DFT results

With DD-PBE0 on HSE06 geometries, we obtain for interstitial indium in zincblende InP (F-43m, #216) (charge +2, spin 1/2, about Td symmetry, nucleus: P with 5 In at 2.62 to 2.69 Å, 2.62 Å from the atom with the most spin, mean of 4 alike) (remark: the isotropic part lacks core polarization) an isotropic ³¹P hyperfine coupling constant of 157 MHz and a dipolar ³¹P hyperfine coupling T (A∥ = A_iso + 2T) of 10.1 MHz.
With r²SCAN on HSE06 geometries, we obtain for a missing phosphorus atom in zincblende GaP (charge +2, spin 1/2, about C3v symmetry, nucleus: P with 4 Ga at 2.35 to 2.36 Å, 5.77 Å from the atom with the most spin, mean of 3 alike) (remark: this charge is never the stable one; the isotropic part lacks core polarization) an isotropic ³¹P hyperfine coupling constant of 9.88 MHz and a dipolar ³¹P hyperfine coupling T (A∥ = A_iso + 2T) of 2.96 MHz.
Calculations on a phosphorus-on-nitrogen substitution in wurtzite AlN (P6_3mc, #186) (charge +3, spin 1/2, about C1 symmetry, nucleus: P with 1 N at 1.78 Å and 4 Al at 2.22 to 2.51 Å, part of the defect and with the most spin) with DFT-HSE06 (remark: a lower, rearranged state exists; the isotropic part lacks core polarization) yield an isotropic ³¹P hyperfine coupling constant of 63.6 MHz and a dipolar ³¹P hyperfine coupling T (A∥ = A_iso + 2T) of 214 MHz.
Calculations on P on Si's site next to P on Si's site in beta-Si3N4 (P63/m) (charge +1, spin 1/2, about C1 symmetry, nucleus: P with 4 N at 1.68 to 2.08 Å, part of the defect and with the most spin) with PBEsol on HSE06 geometries (remark: this charge is never the stable one; the isotropic part lacks core polarization; in a test radical the isotropic part was over 25% off the all-electron value) yield an isotropic ³¹P hyperfine coupling constant of 2978 MHz and a dipolar ³¹P hyperfine coupling T (A∥ = A_iso + 2T) of 132 MHz.
With r²SCAN on HSE06 geometries, we obtain for P on O's site in alpha-quartz SiO2 (P3221) (charge +1, spin 1, about C1 symmetry, nucleus: P with 2 Si at 2.21 to 2.23 Å, part of the defect and with the most spin) (remark: the ground state is unsure; the isotropic part lacks core polarization) an isotropic ³¹P hyperfine coupling constant of 580 MHz and a dipolar ³¹P hyperfine coupling T (A∥ = A_iso + 2T) of -143 MHz.
With DD-PBE0 on HSE06 geometries, we obtain for a nitrogen interstitial next to a phosphorus-on-silicon substitution in 4H-SiC (4H polytype, charge +1, spin 1/2, on the quasi-cubic site of Si, about C1 symmetry, nucleus: P with 4 C at 1.73 to 1.82 Å, part of the defect, 1.73 Å from the atom with the most spin) (remark: the isotropic part lacks core polarization) an isotropic ³¹P hyperfine coupling constant of -69.2 MHz and a dipolar ³¹P hyperfine coupling T (A∥ = A_iso + 2T) of -3.15 MHz.
Calculations on a phosphorus-on-oxygen substitution in cubic MgO (Fm-3m, #225) (charge 0, spin 1/2, about D3d symmetry, nucleus: P with 6 Mg at 2.31 Å, part of the defect and with the most spin) with DFT-HSE06 (remark: the isotropic part lacks core polarization) yield an isotropic ³¹P hyperfine coupling constant of 3.60 MHz and a dipolar ³¹P hyperfine coupling T (A∥ = A_iso + 2T) of 255 MHz.
Calculations on a missing silicon atom next to a phosphorus-on-germanium substitution in zincblende SiGe (an ordered alloy, charge -2, spin 1/2, about Cs symmetry, nucleus: P with 3 Si at 2.30 Å, part of the defect, 3.66 Å from the atom with the most spin) with DD-PBE0 on HSE06 geometries (remark: the isotropic part lacks core polarization) yield an isotropic ³¹P hyperfine coupling constant of -6.21 MHz and a dipolar ³¹P hyperfine coupling T (A∥ = A_iso + 2T) of -0.58 MHz.